Calculations on the reaction MoOF3* + H2 → MoHF3(OH)* on a-HfO2 (6.7 OH/nm²) bearing O-MoOF3* from O-H* + MoOF4 → O-MoOF3* + HF (supercell area 1.19 nm², p_gas = 10 Pa) with transition-state theory on rev-vdW-DF2//r2SCAN+rVV10 (remark: not checked against measurements; one patch of a glass that a learned potential made; the precursor's own reaction is doubtful; with estimated vibrations) yield a common logarithm of the forward reaction rate coefficient (per second, from the adsorbed state) at 250 °C of -6.1.

Calculations on the reaction Ru(tmm)(CO)3 → Ru(tmm)(CO)2* + CO* (Ru(tmm)(CO)3 = tricarbonyl(trimethylenemethane)ruthenium) at a full inhibitor layer of 1,3-dimethylimidazol-2-ylidene (bound by IMe → C5H7N2* + ½ H2; 3.4 per nm²) on bare Cu(111) (1.48 nm² cell, gas at 10 Pa) with transition-state theory on optB88-vdW//r2SCAN+rVV10 (remark: not checked against measurements; an unconfirmed saddle; with estimated vibrations) yield a common logarithm of the forward reaction rate coefficient (per second, from the adsorbed state) at 250 °C of -2.9 and a log10 of the rate constant of the reverse reaction in s⁻¹ at 250 °C of -0.2.

Calculations on the reaction O-H* + AlMe2(OiPr) → O-AlMe2* + iPrOH (AlMe2(OiPr) = isopropoxodimethylaluminium) at a full inhibitor layer of aniline (bound by aniline + OH* → C6H6N* + H2O; 4.5 per nm²), less one molecule per cell, on amorphous Al2O3 with 7.2 OH per 100 Å² of surface (supercell area 1.11 nm², p_gas = 10 Pa) with transition-state theory on r2SCAN+rVV10 (remark: not checked against measurements; from a constrained structure, not a true saddle; one patch of a glass that a learned potential made; the slab has a lower form; the top may be a constrained point on the way into the layer; with estimated vibrations) yield a common logarithm of the forward reaction rate coefficient (per second, from the adsorbed state) at 250 °C of 1.6.

With transition-state theory on rev-vdW-DF2//r2SCAN+rVV10, we obtain for the reaction [C6H5N]H* + Ru(acac)3 → [C6H5N]Ru(acac)2* + Hacac (Ru(acac)3 = tris(acetylacetonato)ruthenium) at a full inhibitor layer of aniline (bound by aniline → C6H6N* + ½ H2; 1.9 per nm²) on bare Ru(0001) (1.57 nm² cell, gas at 10 Pa) (remark: not checked against measurements; the top may be a constrained point on the way into the layer; with estimated vibrations) a common logarithm of the forward reaction rate coefficient (per second, from the adsorbed state) at 250 °C of 3.9.